First-principles data

Task: estimate the SevenNet-l3i5 (machine-learned potential) result for Mn2SbBi [P-6m2].
Answer: energy of formation 0.07 eV/atom

Q: What does r2SCAN give for BaSrTiNbO6 [Pmmm] (remark: doubtful: it includes the strain energy of another functional's geometry)?
A: The energy of formation is -3.24 eV/atom.

Task: estimate the r2SCAN+D3(BJ) result for Mo1 Pt1 Te8 W2 [Pm].
Answer: energy of formation -0.14 eV/atom

Task: estimate the PBE+D3(BJ) result for Al8Te3Se3S2 [Pm].
Answer: energy of formation -0.54 eV/atom

Task: estimate the PBE+D3(BJ) result for an atomically thin sheet of ordered WSe1.5Te0.5 [Pmc21] (1 layer).
Answer: energy of formation -0.30 eV/atom

Q: What does MACE-MPA-0 (machine-learned potential) give for titanium dioxide-II?
A: The energy of formation is -3.17 eV/atom.
As measured, TiO2 (rutile, P42/mnm) has a formation enthalpy of -3.261 eV/atom (298 K).

Q: What does PET-OMAD-S (machine-learned potential) give for Mg3Si2GeN6 [P31m]?
A: The energy of formation is -0.81 eV/atom.

Q: What does MACE-MPA-0 (machine-learned potential) give for B2 Br1 La1 O4 [P-1]?
A: The energy of formation is -2.83 eV/atom.

Q: What does PBEsol give for Ag1 Bi1 Br5 Cs2 I1 [I4mm]?
A: The energy of formation is -1.22 eV/atom.

Q: What does PBEsol+D3(BJ) give for Cd2 Hg1 Mg1 Se4 [Pmm2] (remark: doubtful: it includes the strain energy of another functional's geometry)?
A: The energy of formation is -0.54 eV/atom.

Task: estimate the PBEsol result for Al2 Ga1 P3 [P3m1].
Answer: energy of formation -0.52 eV/atom

Q: What does PBE give for Al2 In2 N5 Sc1 [R3m] (remark: doubtful: it includes the strain energy of another functional's geometry)?
A: The energy of formation is -0.73 eV/atom.